Calculated properties

CaCoIr₂Ga₄ [R3̄m] | r²SCAN | shear modulus: 48.4 GPa | Young's modulus: 125 GPa | Poisson ratio: 0.30 | density: 9.59 g/cm³ | hydrostatic bulk modulus: 93.2 GPa | universal anisotropy index: 2.2